According to RPBE on rescaled r²SCAN geometries, the point defect H_i in titanium disilicide (Cmcm) (another low-lying interstitial site, hydrogen adjacent to 2 silicon and 3 titanium atoms, 1.77 Å from the nearest silicon position in the perfect crystal) (remark: not checked against measurements) has a ZPE-uncorrected site energy measured from the r2SCAN-preferred hydrogen site (coordination of 2 Si and 2 Ti) of 0.09 eV.
According to RPBE on rescaled r²SCAN geometries, the point defect H_i in TiAlN2 (I4_1/amd) (a further low-energy defect structure, 1 N adjacent to the H atom, which lies 1.00 Å from the closest ideal N site) (remark: not checked against measurements) has a relative energy (above r2SCAN's most stable site, which has H next to 2 Ti and 4 N and 2 Al; without zero-point energy) of 0.10 eV.
According to PBEsol on rescaled r²SCAN geometries, the point defect O_i in dipalladium silicide (P-62m) (a further low-energy defect structure, 2 Si adjacent to the O atom, which lies 1.75 Å from the closest ideal Si site) (remark: not checked against measurements) has a relative energy (above r2SCAN's most stable site, which has O next to 2 Si, host Si displaced off the lattice sites; without zero-point energy) of -0.11 eV.
According to r2SCAN, the point defect B_i in titanium trialuminide (I4/mmm) (alternative low-energy interstitial position, B with 4 Al and 2 Ti neighbours, 1.91 Å from the nearest Ti site of the perfect lattice) (remark: not checked against measurements) has a ZPE-uncorrected site energy measured from the r2SCAN-preferred boron site (coordination of 5 Al and 1 Ti) of 0.03 eV.
According to RPBE on rescaled r²SCAN geometries, the point defect B_i in rhodium monosilicide (Pnma) (another low-lying interstitial site, boron adjacent to 3 rhodium and 4 silicon atoms, 1.66 Å from the nearest rhodium position in the perfect crystal) (remark: not checked against measurements) has a ZPE-uncorrected site energy measured from the r2SCAN-preferred boron site (coordination of 4 Si and 5 Rh) of 0.15 eV.
At the RPBE on rescaled r²SCAN geometries level, the point defect F_i in nickel monosilicide (Pnma) (another low-lying interstitial site, fluorine adjacent to 1 silicon and 3 nickel atoms, 1.02 Å from the nearest silicon position in the perfect crystal) (remark: not checked against measurements) shows a relative energy (above r2SCAN's most stable site, which has F next to 1 Si and 2 Ni, host Si displaced off the lattice sites; without zero-point energy) of 0.12 eV.
According to PBEsol on rescaled r²SCAN geometries, the point defect I_i in copper dialuminide (I4/mcm) (a further low-energy defect structure, host Al dislodged to an off-lattice position by I taking its site, 4 Cu and 12 Al around the I atom, which lies 0.18 Å from the closest ideal Al site) (remark: not checked against measurements; the small cell strains the interstitial, raising its energy) has a relative energy (above r2SCAN's most stable site, which has I next to 8 Al and 4 Cu, host Al displaced off the lattice sites; without zero-point energy) of -0.11 eV.
According to r²SCAN+rVV10 on rescaled r²SCAN geometries, the point defect O_i in trimolybdenum silicide (Pm-3n) (another low-lying interstitial site, oxygen adjacent to 1 silicon and 3 molybdenum atoms, 1.25 Å from the nearest silicon position in the perfect crystal) (remark: not checked against measurements) has a ZPE-uncorrected site energy measured from the r2SCAN-preferred oxygen site (coordination of 1 Si and 3 Mo) of 0.12 eV.
According to r2SCAN, the point defect P_i in nickel monoaluminide (Pm-3m) (another low-lying interstitial site, phosphorus adjacent to 4 nickel and 2 aluminum atoms, 1.41 Å from the nearest nickel position in the perfect crystal) (remark: not checked against measurements) has a ZPE-uncorrected site energy measured from the r2SCAN-preferred phosphorus site (coordination of 4 Ni and 4 Al) of 0.00 eV.
At the r²SCAN+rVV10 on rescaled r²SCAN geometries level, the point defect N_i in IrAl (Pm-3m) (alternative low-energy interstitial position, N with 4 Al and 2 Ir neighbours, 1.50 Å from the nearest Ir site of the perfect lattice) (remark: not checked against measurements; the real crystal is probably full of vacancies, unlike this ideal one) shows a ZPE-uncorrected site energy measured from the r2SCAN-preferred nitrogen site (coordination of 4 Al and 2 Ir) of 0.00 eV.
At the PBEsol on rescaled r²SCAN geometries level, interstitial O in TiSi (Pnma) (another low site, O next to 4 Ti and 2 Si, 1.91 Å from the nearest ideal Ti site) (remark: not checked against measurements) shows a ZPE-uncorrected site energy measured from the r2SCAN-preferred oxygen site (coordination of 1 Si and 3 Ti) of -0.05 eV.
According to PBEsol on rescaled r²SCAN geometries, interstitial H in W (Pm-3n) (another low site, H next to 4 W, 1.75 Å from the nearest ideal W site) (remark: not checked against measurements) has an E − E_ref (no ZPE, ref. = most stable site in r2SCAN, with H adjacent to 4 W) of 0.11 eV.
At the r2SCAN level, the point defect H_i in gold (Fm-3m) (a further low-energy defect structure, 3 Au adjacent to the H atom, which lies 1.73 Å from the closest ideal Au site) (remark: not checked against measurements) shows an E − E_ref (no ZPE, ref. = most stable site in r2SCAN, with H adjacent to 4 Au) of 0.12 eV.
According to RPBE on rescaled r²SCAN geometries, interstitial C in Ti2N (P42/mnm) (another low site, C takes a site of N and pushes that atom out, C next to 6 Ti and 1 N, host N displaced off the lattice sites, 0.13 Å from the nearest ideal N site) (remark: not checked against measurements; the lowest interstitial has a host atom off its site, which may take a high barrier to reach) has a relative energy (above r2SCAN's most stable site, which has C next to 6 Ti, host N displaced off the lattice sites; without zero-point energy) of 0.05 eV.
According to r2SCAN, the point defect P_i in copper (Fm-3m) (a further low-energy defect structure, 7 Cu adjacent to the P atom, which lies 1.56 Å from the closest ideal Cu site) (remark: not checked against measurements) has a relative energy (above r2SCAN's most stable site, which has P next to 6 Cu, host Cu displaced off the lattice sites; without zero-point energy) of 0.04 eV.
At the RPBE on rescaled r²SCAN geometries level, interstitial H in V2N (P-31m) (another low site, H next to 6 V and 2 N, 1.96 Å from the nearest ideal V site) (remark: not checked against measurements) shows a ZPE-uncorrected site energy measured from the r2SCAN-preferred hydrogen site (coordination of 6 V and 2 N) of 0.05 eV.